According to r²SCAN, a nearest-neighbor F_i–Cd_Ga pair in wurtzite GaN (charge -1, C1 but nearly Cs symmetry, local vibrational mode: the 5th highest of 8, mostly of atoms other than the defect's F, in a phonon gap) has a share of the mode's kinetic energy (on an N 2.34 Å from the defect's F) of 0.71, a share of the mode's kinetic energy (on the defect's F) of 0.03, a share of the mode's kinetic energy (on a Cd 2.38 Å from the defect's F) of 0.03 and a share of the mode's kinetic energy (on a Ga 2.05 Å from the defect's F) of 0.03.